Simulation summary

r2SCAN meta-GGA predicts that Sc4AuC2Sb (space group P-6m2) has an elastic modulus c11 of 192 GPa, an elastic modulus c12 of 69.0 GPa, an elastic modulus c13 of 73.1 GPa, an elastic modulus c33 of 168 GPa and an elastic modulus c44 of 53.0 GPa.
r²SCAN+U gives Y4NiCr3O12 (space group P-1) a first-order pressure coefficient of the electronic gap of -13.5 meV/GPa, a calculated ∂E_g/∂(ln V) of 2.67 eV, a calculated hydrostatic deformation potential of the lowest direct gap (dE/d ln V) of 2.90 eV, a logarithmic volume derivative of the magnetic moment of 0.20 and an inverse volume compressibility of 198 GPa.
r2SCAN meta-GGA gives Cs2Pa3NpO12 (space group R-3m) a Np 6d electron count per atom (filled states) of 1.7, an occupied Np 6d band centre relative to the VBM of -3.41 eV, a Np 5f electron count per atom (filled states) of 3.5, an occupied Np 5f band centre relative to the VBM of -2.24 eV, an O 2p electron count per atom (filled states) of 4.6 and an occupied O 2p band centre relative to the VBM of -1.95 eV.
r²SCAN + SOC predicts that NaAuS4O14 (space group P21/c) has a valence-band spin splitting of 0.00 meV, a valence-band spin-splitting coefficient α of 0.00 eV Å, a conduction band spin-splitting energy of 0.00 meV and a linear spin-splitting coefficient of the conduction band of 0.00 eV Å.
r²SCAN+rVV10 gives Ca2CdAs2 (space group Cmc21) a m_h* (∥ a) of 0.28 m₀, a m_h* (∥ b) of 0.75 m₀ and a m_h* (∥ c) of 1.1 m₀.
r²SCAN+rVV10 gives KTlAgCl4 (space group Cmcm) a real dielectric function ε_1(633 nm) of 1.4 and a dielectric loss factor ε″ at 633 nm wavelength of 1.8.
r²SCAN+rVV10 gives Li2Tl3InBr6 (space group C2/m) a m_h* (∥ b) of 0.42 m₀ and a m_h* (∥ c) of 0.43 m₀.
r2SCAN meta-GGA gives Sc2Co2Si2C (space group C2/m) a volume-normalized absorption cross section of a small nanosphere in water (400–700 nm) of 15 μm²/μm³ and a volume-normalized absorption cross section of a small nanosphere in water (700–1350 nm) of 6.6 μm²/μm³.